DFT results

At the DFT-PBEsol level, Ti substituting for Sc at the coincidence interface of Al3Sc(111) with N-terminated wurtzite AlN(000-1) (areal solute density 1/1.16 nm⁻², commensurate 4:13 surface cells, θ = 13.9°, ε(AlN) = 3.2%, 3.2%) (remark: not checked against measurements; an idealized interface, with no sites tried inside the AlN) shows a lowest segregation energy, referenced to a substitutional site in bulk Al3Sc (negative values favour segregation) of 0.03 eV.
At the DFT-PBEsol level, substitutional Ru on the Al sublattice at the L12 Al3Sc Σ11[1-10](113) STGB (1 solute atom per 1.11 nm²) (remark: not checked against measurements) shows a lowest segregation energy, referenced to a substitutional site in bulk Al3Sc (negative values favour segregation) of 0.15 eV.
According to DFT-r2SCAN, Co substituting for Al at the coincidence interface of Al3Sc(111) with N-terminated TiN(111) (areal solute density 1/0.87 nm⁻², commensurate 1:4 surface cells, θ = 0°, ε(TiN) = -3.4%, -3.4%) (remark: not checked against measurements; an idealized interface, with no sites tried inside the TiN) has a lowest segregation energy, referenced to a substitutional site in bulk Al3Sc (negative values favour segregation) of -0.02 eV.